First-principles data

When Hf-site Mo in monoclinic HfO2 (spin-polarized, total moment 1 μB at charge state -3 and 0 μB at charge state -4, not the lowest-energy structure but a metastable one at charge state -3) is calculated with DFT-HSE06 (remark: one charge is never the lowest (negative U)), the mass-weighted displacement ΔQ between charge states -3 and -4 is 2.82 amu^½ Å and the largest single-atom relaxation between charge states -3 and -4 is 0.22 Å.
When the reaction tBuCOOH → O2CtBu* + H* (by O-H scission; tBuCOOH = pivalic acid) on clean Cu(111) surface (in-plane cell area 0.88 nm²) is calculated with RPBE//r2SCAN+rVV10 (remark: not checked against measurements), the reaction energy with the products still adsorbed, referenced to the separated reactants is 0.13 eV.
When intact adsorbed SiMe3(NMe2) on dimerized Si(100) (2×1) with a monolayer of F, one on each dimer atom (surface coverage 0.85 nm⁻²) is calculated with r2SCAN on r2SCAN+rVV10 geometries, the ΔE_vac (adsorbate-covered minus adsorbate-free surface) is -1.77 eV.
When an H atom (neighbours Zn at 1.77 Å (which has 4 O), In at 2.38 Å (5 O); nearest O at 2.29 and 2.43 Å) with the most spin in its sphere at interstitial H (charge 0; as H on metal; nearest metals Zn at 1.8 Å, In at 2.4 Å, Zn at 2.6 Å, In at 2.7 Å and Zn at 2.8 Å) in amorphous InGaZnO4 with a low mass density of 5.24 g cm⁻³ is calculated with DFT-r2SCAN (remark: a learned potential made the glass; the structure isn't a minimum in HSE06; this form is never the stable one in HSE06), the integrated s spin density within the atom's PAW sphere is 0.213 electrons.
We ran RPBE//rev-vdW-DF2 on the step from cyclo[C(C(CH2)(CH3))CHCHC(CH3)CHCH]* and O* (initial state) to cyclo[C(C(CH)(CH3))CHCHC(CH3)CHCH]* and OH* (final state) on the Ru(0001) facet and found that its reaction barrier referenced to the separately adsorbed reactants is 1.56 eV.
We ran r2SCAN+rVV10 on wurtzite AlN with B on 12.5% of the cation sites and La on 12.5% of the cation sites (stress-free, one quasi-random Al36B6La6N48 cell) and found that its mean in-plane Born effective charge of Al (plane normal to c) is 2.61 e, its average Born effective charge of Al along the c axis is 2.77 e, its mean in-plane Born effective charge of La (plane normal to c) is 3.94 e, its average Born effective charge of La along the c axis is 3.94 e, its mean in-plane Born effective charge of B (plane normal to c) is 2.11 e and its average Born effective charge of B along the c axis is 2.46 e.
When In-site Na in ZB InP (1E20 defects/cc, defect charge -2, free-carrier scattering off) is calculated with r2SCAN + T-matrix and Boltzmann transport (remark: this method missed its lab check on dopants that give free carriers; the defect's scattering is probably a little low), the lattice contribution to the thermal conductivity at 200 K is 26.0 W m⁻¹ K⁻¹, the lattice contribution to the thermal conductivity at 400 K is 15.5 W m⁻¹ K⁻¹ and the lattice contribution to the thermal conductivity at 600 K is 11.2 W m⁻¹ K⁻¹.
We ran DFT-r2SCAN on an O vacancy near the interface of GeO2 on Ge(001) (5.1 Å into the amorphous GeO2 from interface 2, total charge 0, reaction: Ge-Ge + H2 → Ge-H + H-Ge) (remark: one path at one site in one model; may include a change elsewhere in the stack; not checked against measurements) and found that its formation energy of the initial state from the neutral site and gas-phase H2 is 0.00 eV, its apparent activation energy relative to the separated neutral site and gas-phase H2 is 1.54 eV and its FS energy referenced to the separated reactants, neutral site and gas-phase H2 is -0.90 eV.
When CoIn3 (space group P42/mnm) (r2SCAN structure) is calculated with LAK, the average carrier speed at the Fermi level is 4.38 ×10⁵ m/s.
When single Al atom on freestanding 1T-ZrS2 monolayer with two S vacancies at nearest sites on opposite faces is calculated with RPBE on r2SCAN+rVV10 geometries (remark: not checked against measurements; the empty opening is metastable), the penetration barrier through the sheet from the landing site is 0.92 eV.
We ran scalar-relativistic MP2 on an isolated Be⁰–Cu⁰ atom pair (lowest electronic state found, relative to the separated-atom limit) (remark: not checked against measurements) and found that its interaction potential at an internuclear distance of 0.1 Å is 8267.2 eV, its interaction potential at an internuclear distance of 0.125 Å is 5765.7 eV, its interaction potential at an internuclear distance of 0.15 Å is 4201.8 eV, its interaction potential at an internuclear distance of 0.2 Å is 2403.3 eV, its interaction potential at an internuclear distance of 0.25 Å is 1472.9 eV and its interaction potential at an internuclear distance of 0.3 Å is 957.7 eV.
We ran ωB97X-D3(BJ) on gaseous Ti(OiPr)⁻ (triplet, anion of: isopropoxotitanium) and found that its Ti–O distance is 1.903 Å.
We ran DFT-HSE06 on Au7 Ge2 K4 (space group R-3m, no. 166) (relaxed using the r2SCAN functional) and found that its product of bulk resistivity and electron mean free path for current along a, with constant mean free path is 62.7 ×10⁻¹⁶ Ω m², its resistivity–mean free path product for transport along c, constant-λ approximation is 29.9 ×10⁻¹⁶ Ω m² and its ρ_0λ from the directionally averaged conductivity in the constant-mean-free-path approximation is 45.9 ×10⁻¹⁶ Ω m².
When tin-doped SiGe (F-43m) with a dopant concentration of 7.3×10²⁰ atoms/cm³ (3.12% of the germanium replaced) (ordered alloy phase, neutral dopant superlattice, r2SCAN cell parameters of the undoped host, -43m symmetry at the dopant) is calculated with DFT-r2SCAN (remark: not checked against measurements), the average distance from Sn to its nearest neighbors is 2.532 Å, the displacement of the Sn atom from its ideal lattice site is 0.00 Å and the mean nearest-neighbour distance at the substitution site in the pristine host is 2.402 Å.
When PH3 adsorbed on TiN(111) terminated by a complete O layer on the sites of the next N layer (molecular adsorption, coverage 1.08 nm⁻²) is calculated with r2SCAN+rVV10 (remark: an idealized termination), the minimum nonbonded P(ads)···Ti(surf) distance is 3.99 Å and the largest Δd(P-H) on adsorption is 0.001 Å.
We ran DFT-PBEsol on Er-substituted wurtzite GaN (16.7% cation-site substitution) (fully relaxed, single Ga40Er8N48 SQS, single domain) (remark: the same calculation in r2SCAN+rVV10 missed its lab check) and found that its piezoelectric charge coefficient (d33) is 7.3 pm/V, its piezoelectric charge coefficient (d31) is -3.3 pm/V, its piezoelectric charge coefficient (d15) is -4.2 pm/V and its effective piezoelectric coefficient d33,f of a clamped film along c is 4.66 pm/V.